Simulation summary

[RPBE//r²SCAN+rVV10] H-covered Si(001)-2×1, strained by −3.0% in its plane, neutral S atom on Si's site, 2.22 nm² cell (remark: r2SCAN+rVV10 missed its lab check; a carrier lies partly on the slab's underside; includes a rearrangement of the surface; the dopant has lost some of that site's bonds): segregation energy from the ninth atomic layer to the fourth atomic layer (between the dimer rows) (negative if favourable) = -0.26 eV